Relaxed structures from a DFT study of SiMe3(NMe2) adsorbed on fluorinated anatase TiO2(001), with 4.7 terminal F per nm²

They can include metastable forms and reference structures, such as a clean host or a free molecule. Learned potentials proposed many of the starting structures, and made any amorphous part.

A slab (C5F12H15NO66SiTi36), relaxed in r2SCAN+rVV10 with the first 57 atoms held:
136
Lattice="11.3252 0 0 0 11.3252 0 0 0 31" pbc="T T F"
F 3.768 4.335 5.008
F 7.544 4.325 5
F 11.319 4.337 5.009
F 3.769 6.906 5.009
F 7.546 6.896 5.016
F 11.319 6.907 5.008
O 3.77 1.609 5.82
O 7.545 1.607 5.821
O 11.318 1.609 5.819
O 3.769 9.633 5.819
O 7.543 9.63 5.817
O 11.322 9.633 5.818
Ti 3.769 3.296 6.407
Ti 7.545 3.295 6.405
Ti 11.319 3.296 6.407
Ti 3.769 7.946 6.407
Ti 7.545 7.944 6.408
Ti 11.32 7.946 6.406
Ti 3.769 11.283 6.59
Ti 7.544 11.28 6.59
Ti 11.319 11.283 6.589
O 1.882 3.5 6.858
O 5.658 3.503 6.857
O 9.432 3.503 6.857
O 1.882 7.74 6.858
O 5.657 7.74 6.858
O 9.433 7.743 6.859
O 1.882 11.284 6.949
O 5.657 11.283 6.949
O 9.432 11.28 6.949
O 3.77 3.715 8.383
O 7.545 3.715 8.383
O 11.32 3.714 8.383
O 3.77 7.529 8.384
O 7.545 7.529 8.384
O 11.32 7.528 8.384
O 3.769 11.283 8.504
O 7.545 11.282 8.504
O 11.319 11.285 8.504
Ti 1.884 3.74 8.813
Ti 5.659 3.74 8.813
Ti 9.433 3.74 8.813
Ti 1.882 7.504 8.814
Ti 5.657 7.505 8.814
Ti 9.433 7.505 8.814
Ti 1.882 11.285 8.899
Ti 5.657 11.286 8.899
Ti 9.432 11.286 8.899
O 1.883 5.622 9.229
O 5.657 5.622 9.229
O 9.433 5.622 9.229
O 1.882 1.847 9.27
O 5.657 1.847 9.27
O 9.431 1.847 9.27
O 1.881 9.396 9.271
O 5.657 9.396 9.271
O 9.433 9.396 9.272
O 1.902 3.744 10.804
O 5.657 3.736 10.797
O 9.413 3.744 10.804
O 1.877 7.499 10.845
O 5.657 7.502 10.85
O 9.437 7.499 10.845
O 1.9 11.29 10.859
O 5.657 11.286 10.857
O 9.415 11.29 10.859
Ti 1.889 1.867 11.188
Ti 5.657 1.864 11.189
Ti 9.425 1.867 11.188
Ti 5.657 5.626 11.242
Ti 1.863 5.63 11.266
Ti 9.451 5.63 11.266
Ti 1.855 9.373 11.295
Ti 5.657 9.376 11.293
Ti 9.46 9.373 11.295
O 3.775 1.857 11.585
O 7.539 1.857 11.585
O 11.32 1.873 11.559
O 11.32 5.548 11.667
O 3.765 5.582 11.673
O 7.55 5.582 11.673
O 3.773 9.415 11.727
O 7.542 9.415 11.727
O 11.32 9.446 11.666
O 1.888 1.908 13.145
O 9.426 1.909 13.145
O 5.657 1.867 13.151
O 5.657 5.383 13.174
O 1.895 5.51 13.261
O 9.419 5.511 13.261
O 1.878 9.536 13.264
O 9.436 9.536 13.265
O 5.657 9.581 13.269
Ti 11.32 1.905 13.444
Ti 3.771 1.86 13.487
Ti 7.543 1.86 13.487
Ti 3.782 5.209 13.63
Ti 7.532 5.209 13.63
Ti 11.319 5.451 13.708
F 11.32 7.436 13.666
Ti 3.762 9.819 13.691
Ti 7.552 9.819 13.691
Ti 11.32 9.703 13.763
O 11.32 0.164 14.037
O 11.32 3.667 14.048
O 3.75 0.198 14.239
O 7.564 0.198 14.239
O 3.776 3.532 14.243
O 7.538 3.531 14.243
F 3.934 6.261 15.031
F 7.38 6.26 15.031
F 3.738 8.842 15.149
F 7.576 8.842 15.149
H 1.386 7.356 15.488
H 9.931 7.36 15.489
F 11.321 9.289 15.491
H 1.85 3.301 15.684
H 9.465 3.291 15.684
N 11.319 5.79 15.925
C 1.217 6.588 16.237
C 10.098 6.592 16.237
H 2.086 5.937 16.27
H 9.228 5.943 16.271
C 1.547 3.329 16.729
C 9.76 3.333 16.73
Si 11.317 4.316 17.009
H 1.382 2.299 17.061
H 9.918 2.308 17.079
H 1.1 7.084 17.203
H 10.217 7.087 17.204
H 2.385 3.724 17.307
H 8.918 3.739 17.295
C 11.318 4.917 18.778
H 0.879 5.502 19.028
H 10.433 5.504 19.029
H 11.317 4.038 19.43

A slab (C5F12H15NO66SiTi36), relaxed in r2SCAN+rVV10 with the first 57 atoms held:
136
Lattice="11.3252 0 0 0 11.3252 0 0 0 31" pbc="T T F"
F 3.768 4.335 5.008
F 7.544 4.325 5
F 11.319 4.337 5.009
F 3.769 6.906 5.009
F 7.546 6.896 5.016
F 11.319 6.907 5.008
O 3.77 1.609 5.82
O 7.545 1.607 5.821
O 11.318 1.609 5.819
O 3.769 9.633 5.819
O 7.543 9.63 5.817
O 11.322 9.633 5.818
Ti 3.769 3.296 6.407
Ti 7.545 3.295 6.405
Ti 11.319 3.296 6.407
Ti 3.769 7.946 6.407
Ti 7.545 7.944 6.408
Ti 11.32 7.946 6.406
Ti 3.769 11.283 6.59
Ti 7.544 11.28 6.59
Ti 11.319 11.283 6.589
O 1.882 3.5 6.858
O 5.658 3.503 6.857
O 9.432 3.503 6.857
O 1.882 7.74 6.858
O 5.657 7.74 6.858
O 9.433 7.743 6.859
O 1.882 11.284 6.949
O 5.657 11.283 6.949
O 9.432 11.28 6.949
O 3.77 3.715 8.383
O 7.545 3.715 8.383
O 11.32 3.714 8.383
O 3.77 7.529 8.384
O 7.545 7.529 8.384
O 11.32 7.528 8.384
O 3.769 11.283 8.504
O 7.545 11.282 8.504
O 11.319 11.285 8.504
Ti 1.884 3.74 8.813
Ti 5.659 3.74 8.813
Ti 9.433 3.74 8.813
Ti 1.882 7.504 8.814
Ti 5.657 7.505 8.814
Ti 9.433 7.505 8.814
Ti 1.882 11.285 8.899
Ti 5.657 11.286 8.899
Ti 9.432 11.286 8.899
O 1.883 5.622 9.229
O 5.657 5.622 9.229
O 9.433 5.622 9.229
O 1.882 1.847 9.27
O 5.657 1.847 9.27
O 9.431 1.847 9.27
O 1.881 9.396 9.271
O 5.657 9.396 9.271
O 9.433 9.396 9.272
O 1.883 3.734 10.807
O 5.626 3.744 10.798
O 9.463 3.744 10.798
O 1.882 7.505 10.843
O 5.606 7.495 10.83
O 9.484 7.495 10.83
O 1.883 11.291 10.855
O 5.702 11.288 10.875
O 9.386 11.288 10.875
Ti 1.882 1.864 11.201
Ti 5.724 1.863 11.221
Ti 9.364 1.863 11.221
Ti 1.882 5.635 11.23
Ti 5.589 5.622 11.221
Ti 9.502 5.623 11.221
Ti 1.882 9.386 11.285
Ti 5.678 9.366 11.293
Ti 9.41 9.366 11.294
O 3.788 1.843 11.598
O 11.301 1.842 11.596
O 7.543 1.959 11.625
O 0.022 5.559 11.65
O 7.545 5.589 11.585
O 3.744 5.56 11.651
O 7.544 9.311 11.673
O 3.766 9.438 11.705
O 11.322 9.439 11.706
O 1.882 1.863 13.154
O 5.681 1.968 13.211
O 9.408 1.958 13.208
O 1.883 5.528 13.214
O 5.619 5.547 13.18
O 9.473 5.557 13.181
O 5.646 9.445 13.263
O 9.442 9.447 13.263
O 1.882 9.579 13.25
Ti 7.545 5.509 13.437
Ti 3.781 1.871 13.47
Ti 11.306 1.87 13.469
Ti 7.543 1.991 13.708
Ti 0.016 5.25 13.654
Ti 3.75 5.248 13.653
Ti 7.544 9.669 13.736
Ti 3.776 9.812 13.68
Ti 11.312 9.812 13.68
O 7.543 0.088 13.784
O 7.558 3.822 14.06
F 7.542 7.239 14.092
O 3.814 0.196 14.208
O 11.277 0.196 14.21
O 0.032 3.563 14.212
O 3.727 3.562 14.219
F 11.32 6.241 15.101
F 3.772 6.252 15.09
F 0.027 8.857 15.15
F 3.734 8.865 15.156
F 7.541 9.38 15.498
H 5.478 3.976 15.707
H 9.546 4.07 15.674
H 6.234 0.135 15.754
H 8.757 0.08 15.815
N 7.529 1.811 15.983
H 9.635 1.593 16.123
H 5.425 1.645 16.218
H 6.301 5.412 16.3
C 6.317 1.033 16.36
C 8.736 1.022 16.355
C 6.034 4.381 16.55
C 9.164 4.229 16.68
H 9.051 5.308 16.821
Si 7.542 3.368 16.963
H 6.369 0.73 17.41
H 8.731 0.798 17.426
H 9.93 3.893 17.382
H 5.35 4.435 17.4
C 7.436 2.899 18.773
H 6.489 2.428 19.042
H 8.252 2.262 19.117
H 7.499 3.832 19.342

A slab (C5F12H15NO66SiTi36), relaxed in r2SCAN+rVV10 with the first 57 atoms held:
136
Lattice="11.3252 0 0 0 11.3252 0 0 0 31" pbc="T T F"
F 3.768 4.335 5.008
F 7.544 4.325 5
F 11.319 4.337 5.009
F 3.769 6.906 5.009
F 7.546 6.896 5.016
F 11.319 6.907 5.008
O 3.77 1.609 5.82
O 7.545 1.607 5.821
O 11.318 1.609 5.819
O 3.769 9.633 5.819
O 7.543 9.63 5.817
O 11.322 9.633 5.818
Ti 3.769 3.296 6.407
Ti 7.545 3.295 6.405
Ti 11.319 3.296 6.407
Ti 3.769 7.946 6.407
Ti 7.545 7.944 6.408
Ti 11.32 7.946 6.406
Ti 3.769 11.283 6.59
Ti 7.544 11.28 6.59
Ti 11.319 11.283 6.589
O 1.882 3.5 6.858
O 5.658 3.503 6.857
O 9.432 3.503 6.857
O 1.882 7.74 6.858
O 5.657 7.74 6.858
O 9.433 7.743 6.859
O 1.882 11.284 6.949
O 5.657 11.283 6.949
O 9.432 11.28 6.949
O 3.77 3.715 8.383
O 7.545 3.715 8.383
O 11.32 3.714 8.383
O 3.77 7.529 8.384
O 7.545 7.529 8.384
O 11.32 7.528 8.384
O 3.769 11.283 8.504
O 7.545 11.282 8.504
O 11.319 11.285 8.504
Ti 1.884 3.74 8.813
Ti 5.659 3.74 8.813
Ti 9.433 3.74 8.813
Ti 1.882 7.504 8.814
Ti 5.657 7.505 8.814
Ti 9.433 7.505 8.814
Ti 1.882 11.285 8.899
Ti 5.657 11.286 8.899
Ti 9.432 11.286 8.899
O 1.883 5.622 9.229
O 5.657 5.622 9.229
O 9.433 5.622 9.229
O 1.882 1.847 9.27
O 5.657 1.847 9.27
O 9.431 1.847 9.27
O 1.881 9.396 9.271
O 5.657 9.396 9.271
O 9.433 9.396 9.272
O 1.891 3.743 10.803
O 5.66 3.742 10.807
O 9.423 3.742 10.801
O 1.884 7.501 10.85
O 5.657 7.503 10.849
O 9.432 7.501 10.851
O 1.878 11.287 10.859
O 5.657 11.285 10.857
O 9.437 11.286 10.861
Ti 1.883 1.867 11.193
Ti 5.658 1.866 11.193
Ti 9.431 1.866 11.193
Ti 1.892 5.626 11.254
Ti 5.659 5.628 11.256
Ti 9.422 5.623 11.254
Ti 1.879 9.374 11.282
Ti 5.657 9.376 11.283
Ti 9.437 9.372 11.283
O 3.77 1.861 11.59
O 7.545 1.859 11.592
O 11.32 1.88 11.59
O 3.775 5.596 11.691
O 7.541 5.6 11.692
O 11.321 5.589 11.681
O 3.768 9.405 11.72
O 7.547 9.406 11.721
O 11.32 9.404 11.719
O 1.883 1.879 13.15
O 5.657 1.865 13.151
O 9.432 1.887 13.151
O 1.889 5.404 13.213
O 5.658 5.415 13.224
O 9.427 5.382 13.208
O 5.656 9.607 13.249
O 1.879 9.604 13.251
O 9.438 9.595 13.256
Ti 3.77 1.859 13.498
Ti 7.545 1.858 13.5
Ti 11.32 1.881 13.497
Ti 11.323 5.206 13.627
Ti 3.776 5.195 13.664
Ti 7.543 5.193 13.668
Ti 3.768 9.832 13.69
Ti 7.546 9.83 13.69
Ti 11.321 9.846 13.7
O 11.318 0.217 14.246
O 3.764 0.201 14.258
O 7.552 0.199 14.258
O 0.004 3.535 14.275
O 3.773 3.517 14.272
O 7.53 3.515 14.271
F 11.295 6.36 14.944
F 3.755 6.24 15.069
F 7.568 6.238 15.071
F 3.758 8.825 15.12
F 7.54 8.821 15.117
F 0.011 8.909 15.18
H 9.68 4.354 16.193
H 1.806 4.732 16.433
H 1.816 7.184 16.642
H 9.643 7.633 16.581
C 9.46 4.349 17.261
H 8.374 4.404 17.374
H 0.795 3.781 17.535
C 1.395 4.686 17.453
C 1.371 7.084 17.639
C 9.437 7.401 17.626
H 9.782 3.387 17.667
N 0.613 5.859 17.746
H 8.353 7.316 17.735
H 0.734 7.95 17.809
H 2.253 4.596 18.133
Si 10.24 5.804 18.143
H 9.761 8.248 18.235
H 2.194 7.105 18.367
C 10.015 5.555 19.988
H 8.954 5.501 20.247
H 10.489 4.631 20.326
H 10.455 6.381 20.553

A slab (C5F12H15NO66SiTi36, net moment 0.6 μB), relaxed in r2SCAN+rVV10 with the first 57 atoms held:
136
Lattice="11.3252 0 0 0 11.3252 0 0 0 31" pbc="T T F"
F 3.768 4.335 5.008
F 7.544 4.325 5
F 11.319 4.337 5.009
F 3.769 6.906 5.009
F 7.546 6.896 5.016
F 11.319 6.907 5.008
O 3.77 1.609 5.82
O 7.545 1.607 5.821
O 11.318 1.609 5.819
O 3.769 9.633 5.819
O 7.543 9.63 5.817
O 11.322 9.633 5.818
Ti 3.769 3.296 6.407
Ti 7.545 3.295 6.405
Ti 11.319 3.296 6.407
Ti 3.769 7.946 6.407
Ti 7.545 7.944 6.408
Ti 11.32 7.946 6.406
Ti 3.769 11.283 6.59
Ti 7.544 11.28 6.59
Ti 11.319 11.283 6.589
O 1.882 3.5 6.858
O 5.658 3.503 6.857
O 9.432 3.503 6.857
O 1.882 7.74 6.858
O 5.657 7.74 6.858
O 9.433 7.743 6.859
O 1.882 11.284 6.949
O 5.657 11.283 6.949
O 9.432 11.28 6.949
O 3.77 3.715 8.383
O 7.545 3.715 8.383
O 11.32 3.714 8.383
O 3.77 7.529 8.384
O 7.545 7.529 8.384
O 11.32 7.528 8.384
O 3.769 11.283 8.504
O 7.545 11.282 8.504
O 11.319 11.285 8.504
Ti 1.884 3.74 8.813
Ti 5.659 3.74 8.813
Ti 9.433 3.74 8.813
Ti 1.882 7.504 8.814
Ti 5.657 7.505 8.814
Ti 9.433 7.505 8.814
Ti 1.882 11.285 8.899
Ti 5.657 11.286 8.899
Ti 9.432 11.286 8.899
O 1.883 5.622 9.229
O 5.657 5.622 9.229
O 9.433 5.622 9.229
O 1.882 1.847 9.27
O 5.657 1.847 9.27
O 9.431 1.847 9.27
O 1.881 9.396 9.271
O 5.657 9.396 9.271
O 9.433 9.396 9.272
O 1.891 3.743 10.804
O 5.659 3.743 10.808
O 9.422 3.742 10.802
O 5.657 7.503 10.85
O 1.883 7.501 10.85
O 9.432 7.501 10.851
O 1.878 11.287 10.86
O 5.657 11.285 10.858
O 9.436 11.286 10.861
Ti 1.883 1.867 11.191
Ti 5.657 1.866 11.192
Ti 9.431 1.866 11.192
Ti 1.892 5.626 11.253
Ti 5.658 5.628 11.255
Ti 9.421 5.623 11.253
Ti 1.879 9.374 11.28
Ti 5.657 9.376 11.28
Ti 9.436 9.372 11.281
O 3.77 1.86 11.59
O 7.544 1.858 11.592
O 11.319 1.879 11.589
O 3.774 5.595 11.693
O 7.54 5.599 11.694
O 11.32 5.587 11.681
O 3.768 9.405 11.72
O 7.546 9.406 11.721
O 11.319 9.405 11.719
O 1.882 1.879 13.15
O 5.656 1.867 13.152
O 9.432 1.888 13.152
O 1.888 5.406 13.215
O 5.657 5.42 13.228
O 9.427 5.387 13.21
O 1.879 9.605 13.25
O 5.656 9.607 13.25
O 9.437 9.594 13.256
Ti 3.77 1.858 13.496
Ti 7.544 1.859 13.498
Ti 11.319 1.88 13.495
Ti 11.322 5.204 13.625
Ti 3.775 5.196 13.664
Ti 7.542 5.194 13.668
Ti 3.768 9.832 13.687
Ti 7.546 9.83 13.688
Ti 11.32 9.846 13.694
O 11.317 0.217 14.246
O 3.764 0.201 14.258
O 7.552 0.2 14.257
O 0.003 3.535 14.276
O 3.772 3.518 14.271
O 7.532 3.516 14.272
F 11.297 6.347 14.956
F 3.747 6.232 15.079
F 7.572 6.233 15.078
F 3.755 8.822 15.118
F 7.538 8.82 15.116
F 0.016 8.904 15.173
H 9.709 4.37 16.224
H 1.792 4.763 16.432
H 9.65 7.666 16.53
H 1.82 7.228 16.607
C 9.474 4.4 17.289
H 8.387 4.467 17.383
C 1.403 4.74 17.461
H 0.802 3.839 17.577
C 1.388 7.143 17.612
C 9.448 7.463 17.582
H 9.783 3.45 17.73
N 0.629 5.921 17.743
H 8.365 7.381 17.696
H 0.756 8.012 17.78
H 2.274 4.668 18.126
Si 10.246 5.878 18.135
H 9.776 8.325 18.166
H 2.221 7.165 18.327
C 10.042 5.676 19.988
H 10.519 4.76 20.344
H 8.983 5.63 20.256
H 10.486 6.516 20.526
